DFT results

compound & case & method & remark & VBO vs. wurtzite phase, anion-site alignment [eV] & conduction band minimum relative to that of the wurtzite phase, anion-aligned [eV] \\
\hline
zinc blende AlN with In on 4.17% of the cation sites and La on 4.17% of the cation sites & stress-free, one quasi-random Al44In2La2N48 cell & HSE06 on r²SCAN+rVV10 geometries & not checked against measurements & -0.03 & -0.40 \\
layered hexagonal AlN co-doped with 16.7 cat% Be and 16.7 cat% Zr, held flat & fully relaxed, single Al$_{32}$Be$_{8}$Zr$_{8}$N$_{48}$ SQS & HSE06 on r²SCAN+rVV10 geometries & not checked against measurements & 1.17 & -0.64 \\
Be+Ge co-substituted GaN in the zinc blende structure (cation site fractions: Be 4.17%, Ge 4.17%) & fully relaxed, single Ga$_{44}$Be$_{2}$Ge$_{2}$N$_{48}$ SQS & HSE06 on r²SCAN+rVV10 geometries & not checked against measurements & 0.02 & -0.21 \\
Na+Y co-substituted ZnO in the zinc blende structure (cation site fractions: Na 16.7%, Y 16.7%) & fully relaxed, single Zn$_{32}$Na$_{8}$Y$_{8}$O$_{48}$ SQS & HSE06 on r²SCAN+rVV10 geometries & not checked against measurements & -0.31 & -0.04 \\
layered hexagonal AlN co-doped with 16.7 cat% B and 16.7 cat% Lu, held flat & fully relaxed, single Al$_{32}$B$_{8}$Lu$_{8}$N$_{48}$ SQS & HSE06 on r²SCAN+rVV10 geometries & not checked against measurements & 0.16 & -0.35 \\
Li+Hf co-substituted GaN in the zinc blende structure (cation site fractions: Li 4.17%, Hf 8.33%) & fully relaxed, single Ga$_{42}$Hf$_{4}$Li$_{2}$N$_{48}$ SQS & HSE06 on r²SCAN+rVV10 geometries & not checked against measurements & 0.08 & -0.25 \\
rock salt Zn0.67Mg0.33O with uncompensated vacancies on 4.17% of the O sites & fully relaxed, single Zn$_{32}$Mg$_{16}$O$_{46}$ SQS & HSE06 on r²SCAN+rVV10 geometries & not checked against measurements & 1.70 & 0.38 \\
rock-salt GaN co-doped with 4.17 at.% Sr and 4.17 at.% Ti (cation basis) & fully relaxed, single Ga$_{44}$Sr$_{2}$Ti$_{2}$N$_{48}$ SQS & HSE06 on r²SCAN+rVV10 geometries & not checked against measurements & 0.06 & -1.11 \\
layered hexagonal AlN co-doped with 12.5 cat% Sr and 12.5 cat% Si, held flat & fully relaxed, single Al$_{36}$Sr$_{6}$Si$_{6}$N$_{48}$ SQS & HSE06 on r²SCAN+rVV10 geometries & not checked against measurements & 0.11 & 0.10 \\
Na+In co-substituted ZnO in the zinc blende structure (cation site fractions: Na 16.7%, In 16.7%) & fully relaxed, single Zn$_{32}$Na$_{8}$In$_{8}$O$_{48}$ SQS & HSE06 on r²SCAN+rVV10 geometries & not checked against measurements & -0.30 & 0.01 \\
Mg+Sn co-substituted GaN in the zinc blende structure (cation site fractions: Mg 4.17%, Sn 4.17%) & fully relaxed, single Ga$_{44}$Mg$_{2}$Sn$_{2}$N$_{48}$ SQS & HSE06 on r²SCAN+rVV10 geometries & not checked against measurements & 0.22 & -0.22 \\
layered hexagonal (held flat) GaN with Mg on 16.7% of the cation sites and Ta on 8.33% of the cation sites & stress-free, one quasi-random Ga36Mg8Ta4N48 cell & HSE06 on r²SCAN+rVV10 geometries & not checked against measurements & 0.41 & -0.30 \\
layered hexagonal AlN co-doped with 8.33 cat% Be and 8.33 cat% Ge, held flat & fully relaxed, single Al$_{40}$Be$_{4}$Ge$_{4}$N$_{48}$ SQS & HSE06 on r²SCAN+rVV10 geometries & not checked against measurements & 1.07 & 0.10 \\
planar-constrained hexagonal h-GaN with 16.7% of the cations replaced by Sb & fully relaxed, single Ga$_{40}$Sb$_{8}$N$_{48}$ SQS & HSE06 on r²SCAN+rVV10 geometries & not checked against measurements & -0.62 & -0.40 \\
rock-salt Al$_{0.67}$Sc$_{0.33}$N co-doped with 2.08 at.% Mg and 2.08 at.% Si (cation basis) & fully relaxed, single Al$_{30}$Sc$_{16}$SiMgN$_{48}$ SQS & HSE06 on r²SCAN+rVV10 geometries & not checked against measurements & 1.09 & -1.00 \\
zinc blende GaN with Ca on 25% of the cation sites and Ge on 25% of the cation sites & stress-free, one quasi-random Ga24Ca12Ge12N48 cell & HSE06 on r²SCAN+rVV10 geometries & not checked against measurements & 0.16 & -0.01 \\